## orthorhombic V2MnFe6Al3 in No. 71, (100) slab
r²SCAN results
vacuum work function: 4.67 eV

## trigonal Sr3HfV2O9 in No. 164, (01-11) slab
r²SCAN results
surface energy: 1.23 J m-2

## tetragonal CuBe2 in No. 139
r²SCAN results
cell volume per atom: 9.0 Å³/atom

## tetragonal AlTi3Nb2N3 in No. 123
r²SCAN results
shear modulus of elasticity: 119 GPa
Young's modulus: 299 GPa

## tetragonal Pd5GaBr2 in No. 139
r²SCAN results
cell volume per atom: 19.4 Å³/atom

## hexagonal Ba3PbO in No. 194, (11-21) slab
r²SCAN results
remark: may be polar
surface energy: 0.57 J m-2

## rhombohedral LiBeSb in No. 160, (0001) slab, same orientation, cut at a different position
r2SCAN+rVV10 results
surface energy: 0.70 J m-2

## monoclinic KHg2NbMo2Te2Se4 in No. 5
r2SCAN+rVV10 results
magnetic moment: 0.00 μ_B/atom

## cubic HgIn2Se4 in No. 227, (210) slab
r2SCAN+rVV10 results
surface energy: 0.50 J m-2

## monoclinic ZnW2O6 in No. 14
r²SCAN results
cell volume per atom: 11.0 Å³/atom

## MnPdPt2O6 in P1
r2SCAN+U results
density: 9.08 g/cm³

## YCo2Si2 in I4/mmm, (105) surface, no spin
PBEsol results
surface energy: 2.11 J m-2

## tetragonal AlZrTe in No. 129
r2SCAN+rVV10 results
density: 6.12 g/cm³
decomposition energy ΔEd (compound minus competing phases): 135 meV atom⁻¹
energy of cohesion: 4.78 eV atom⁻¹
DOS at EF: 0.44 per eV per atom

## tetragonal HgGaAlSiAs4 in No. 82
Slack's formula on r2SCAN's elastic constants results
lattice thermal conductivity estimated with the Slack equation at room temperature: 7.5 W/(m·K)

## trigonal Sc3Zr5N in No. 156
r2SCAN, from the Fermi surface results
average unscreened plasma frequency: 2.07 eV

## monoclinic YInO2 in No. 8
r²SCAN results
density: 5.43 g/cm³
energy of cohesion: 5.57 eV atom⁻¹

## titanite-type CaAlTaO5
r²SCAN results
magnetic moment: 0.00 μ_B/atom

## hexagonal OsV2N6H6 in No. 193
r2SCAN+rVV10 results
density: 5.62 g/cm³
decomposition energy ΔEd (compound minus competing phases): 54 meV atom⁻¹
energy of cohesion: 4.61 eV atom⁻¹

## trigonal MgZrTe2I2 in No. 164
r2SCAN+D4 results
incompressibility: 20 GPa

## tetragonal Ir2HgZnIn4 in No. 84
HSE06 results
magnetic moment: 0.00 μ_B/atom

## tetragonal CrMn4Cu2Al5Si6 in No. 99
r²SCAN results
incompressibility: 182 GPa

## C15 LaIr2
r²SCAN results
density: 15.17 g/cm³
decomposition energy ΔEd (compound minus competing phases): -115 meV atom⁻¹
DOS at EF: 0.31 per eV per atom

## tetragonal TiOsIr2 in No. 123
r²SCAN results
formation energy per atom: -0.57 eV atom⁻¹

## monoclinic HgCdAsP3 in No. 5
r2SCAN+rVV10 results
cell volume per atom: 22.6 Å³/atom